Within r²SCAN+rVV10, BaY2Se3 (barium yttrium selenide) (P-3m1) is found to have a reflectance dip wavelength of 500 nm and a reflectivity at the dip wavelength of 5 %.